DFT results

According to r2SCAN, Na2TlNb3O9 (P3c1) has an electronic permittivity by r2SCAN of 5.35.